Formula; Symmetry; System; Functional; Remark; Result
LaAlF₆; Fm3̄m; uniaxial [110] strain of +2%; r2SCAN meta-GGA; -; mean atomic volume 17.8 Å3/atom
C₃H₅N₉; P1̄; +2% biaxial strain parallel to (001); HISS; -; effective mass of electrons 2.00 m0
Pd2Se3; R-3m; -; r2SCAN+rVV10; -; density of states N(E) averaged over approximately E_F ± 0.2 eV 0.521 states/eV per atom
VTe; Cmcm; -; GGA-PBEsol; -; "density 7.168 g/cc; mean NN distance 2.756 Å; unit-cell parameter a 4.194 Å; b-axis length 7.197 Å; unit-cell edge length c 5.481 Å; mean bond length between the Te site and its 6 nearest neighbours 2.773 Å"
Lu2OS2; P21/c; -; GGA-PBEsol; -; ΔH_f -2.62 eV per atom
AuPd₂SnBi; P3m1; -; r2SCAN meta-GGA; -; "589 nm reflectivity 68.94 %; index of refraction n for 589 nm light 2.392; k (589 nm) 4.394; index of refraction n for 193 nm light 0.880; k (193 nm) 1.556"
MgCdHg₂Se₄; P1̄; -1.2% biaxial strain parallel to (010); GGA-PBEsol; -; mean atomic volume 24.9 Å3/atom
Ti3PtS6Se2; P3m1; on the lattice of Sn3PtS6Se2; rev-vdW-DF2; doubtful: the gap is so narrow that the bands may be crossed or inverted; theoretical electronic band gap 0.11 eV